The reaction AsH2C(CH3)3(g) → AsHC(CH3)3* + H* (dissociative adsorption) at the two atoms of one dimer (bare Si and bare Si) on otherwise Cl-covered Si(001)-2×1 (2.36 nm² cell) was studied in HSE06-D3(BJ)//r2SCAN+rVV10 with a ωB97M-V cluster correction (remark: not checked against measurements), where its energy change on reactant adsorption (adsorbed minus separated) equals -1.87 eV and its reaction energy relative to the separated reactants equals -2.58 eV.
The etch step (*O)SiCl3 + HF(g) → *OH + SiCl3F(g) (HF breaking the last Si-O back bond; once the site has reacted with 2 HCl) on a-SiO$_{2}$ surface with OH coverage of 4.1 nm⁻² (at the Si that starts bonded to O at 1.61, Cl at 2.01, Cl at 2.03 and Cl at 2.04 Å, whose 1.61 Å bond breaks, 1.45 nm² cell) was studied in HSE06-D3(BJ)//r2SCAN+rVV10 with a ωB97M-V cluster correction (remark: not checked against measurements; one patch of a glass that a learned potential made; one site of one small amorphous model; the surface is metastable, as it has a lower form), where its energy change on adsorption of the intact reactant (negative if bound) equals -0.61 eV, its energy of reaction for infinitely separated reactants and products equals -0.02 eV and its adsorbed product complex energy with respect to the isolated reactants equals -0.37 eV.
The reaction SiH3(g) + Cl* → SiH3Cl(g) (abstraction by a radical) at a surface Ge atom next to Ge on Si(001)-(2×1)-Cl surface (2.36 nm² cell) was studied in HSE06-D3(BJ)//r2SCAN+rVV10 with a ωB97M-V cluster correction (remark: not checked against measurements), where its energy of adsorption before reaction, with negative values for bound states equals -0.14 eV, its E$_{rxn}$ (separated products vs. separated reactants) equals -1.15 eV, its product-complex energy relative to the separated reactants (products adsorbed, not yet desorbed) equals -1.46 eV and its energy needed to release the adsorbed product into the gas phase equals 0.31 eV.
Within rev-vdW-DF2//r2SCAN+rVV10, the reaction C2H2(g) → C2H2* (addition to dangling bonds; one C atom bonds to each site) at the two atoms of one dimer (bare Ge and bare Ge) on otherwise H-passivated Ge(001)-2×1 surface (2.56 nm² cell) (remark: not checked against measurements) is found to have an energy of adsorption before reaction, with negative values for bound states of -0.41 eV and a reaction energy relative to the separated reactants of -1.75 eV.